First-principles data

Within GGA-PBEsol, the band of the twist of CH2 bonded to C and N (one mode per cell) at the reacting site after the step Si-H* + Hf(NEtMe)4 → Si-NEtMe* + HfH(NEtMe)3 on H-terminated Si(100)-(2×1) (one H per dimer atom) (cell covering 1.2 square nanometres) (remark: not checked against measurements; the product may have lower forms) is found to have a per-cell infrared absorption intensity for light polarized normal to the surface of 1.3 km/mol.
The band of the scissor of SiH2 bonded to two Ge (2 modes per cell) at the reacting site before the step H* + H* → H2(g) (with both atoms from the first of two neighbouring top atoms that aren't dimerised (SiH-H and SiH-H); each site atom also has an outer H) on H-covered Ge(001)-2×1, with its top layer of Si (cell covering 2.6 square nanometres) was studied in GGA-PBEsol (remark: not checked against measurements), where its per-cell infrared absorption intensity for light polarized normal to the surface equals 25 km/mol.
The band of the symmetric N-H stretch of weakly hydrogen-bonded NH2 bonded to Al and Hf (one mode per cell) at the reacting site after the step N-H* + Hf(NEtMe)4 → N-Hf(NEtMe)3* + HNEtMe on AlN(10-10) with 1 ML NH2 atop surface Al and 1 ML H atop surface N (one per site) (cell covering 0.9 square nanometres) was studied in GGA-PBEsol (remark: not checked against measurements; the product may have lower forms), where its per-cell infrared absorption intensity for light polarized normal to the surface equals 0.7 km/mol.
The band of the bend of OH bonded to Si (mixed with the Si-O stretch of OH bonded to Si; motion of the slab's own bonds; the 4th highest in wavenumber of 4 such; 3 modes per cell) on amorphous SiO2 surface with 4.1 OH groups per nm² (cell covering 1.5 square nanometres) was studied in HSE06-D3(BJ) (remark: not checked against measurements; one small patch, and a learned potential made the glass; less sure, as it couples to atoms that were held), where its per-cell infrared absorption intensity for light polarized normal to the surface equals 120 km/mol.
Within GGA-PBEsol, the band of the bend of OH bonded to two Al and Hf (the higher in wavenumber of 2 such; one mode per cell) at the reacting site after the step O-H* + HfI4 → O-HfI3* + HI on hydroxylated α-Al2O3(0001), with 15.3 bridging OH per nm² (1.4 nm² cell) (remark: not checked against measurements; the product may have lower forms; rough, from few k-points) is found to have an absolute IR intensity A per cell (E ∥ surface, both directions summed) of 180 km/mol.
Within rev-vdW-DF2, the band of the Si-H stretch of SiH3 bonded to C (mixed with the Si-H stretch of SiH bonded to three C; the lower in wavenumber of 2 such; 2 modes per cell) at the reacting site after the step SiH4(g) → SiH3* + H* (at two bonded surface atoms (bare Si and bare C)) on otherwise H-covered 4H-SiC(11-20) (1.1 nm² cell) (remark: not checked against measurements; the product may have lower forms) is found to have a per-cell infrared absorption intensity for light polarized normal to the surface of 56 km/mol.
Within GGA-PBEsol, the band of the Si-N stretch of NH2 bonded to Si (mixed with the motion of the slab's own bonds; one mode per cell) at the reacting site after the step N-H* + HfCp(NMe2)3 → N-Hf(C5H5)(NMe2)2* + HNMe2 on β-phase Si3N4 (0001) surface with areal densities of 6.0 NH2/nm² and 6.0 NH/nm² (cell covering 1.5 square nanometres) (remark: not checked against measurements; the product may have lower forms) is found to have a per-cell infrared absorption intensity for light polarized normal to the surface of 6.7 km/mol.
Within r2SCAN+rVV10, the band of the Si-Si stretch of SiH3 bonded to Si (mixed with the motion of the slab's own bonds; one mode per cell) at the reacting site after the step SiH4(g) → SiH3* + H* (at the two atoms of one dimer (bare Si and bare Si)) on clean Si0.5Ge0.5(001)-2×1 (cell covering 2.5 square nanometres) (remark: not checked against measurements; this method's intensities are noisy on Si and Ge, and weak ones by twofold or more; the product may have lower forms) is found to have a per-cell infrared absorption intensity for light polarized normal to the surface of 0.2 km/mol.
The band of the bend of OH bonded to two Hf (the higher in wavenumber of 2 such; one mode per cell) at the reacting site after the step O-H* + SiMe2(NMe2)2 → O-SiMe2(NMe2)* + HNMe2 on hydroxylated m-HfO2(-111) surface (OH coverage: 2.3 nm⁻² terminal, 2.3 nm⁻² bridging) (cell covering 1.3 square nanometres) was studied in GGA-PBEsol (remark: not checked against measurements; the product may have lower forms; rough, from few k-points), where its absolute IR intensity A per cell (E ∥ surface, both directions summed) equals 150 km/mol.
The band of the bend of OH bonded to Ga (the lower in wavenumber of 2 such; 2 modes per cell) on GaN(0001), with OH on three in four of the top Ga atoms and H2O on the rest (1.0 nm² cell) was studied in GGA-PBEsol (remark: not checked against measurements; the slab has an unscreened polarization field; rough, from few k-points), where its absolute IR intensity A per cell (E ∥ surface, both directions summed) equals 320 km/mol.